Calculated properties

We ran r2SCAN on CoInSn (space group Pnma, no. 62) and found that its maximum local magnetic moment is 1.06 μB, its saturation magnetisation μ_0M_s is 0.00 T, its magnitude of the spin polarisation P at the Fermi energy is 0.00 % and its magnetic energy difference ΔE = E_other − EFM (lowest-energy other order) is -16 meV per magnetic atom.

When Nd2OsSi2 (space group C2/m) is calculated with r2SCAN+rVV10, the ΔEf is -0.75 eV atom⁻¹.

We ran DFT (r2SCAN) on rocksalt MnO (space group Fm-3m, no. 225) (start: r²SCAN) and found that its starting DFT (r2SCAN) gap for G0W0 is 1.64 eV.

We ran PBEsol on a (10-10) slab of Zr5Sn3 (space group P63/mcm, no. 193) and found that its electron work function is 4.36 eV.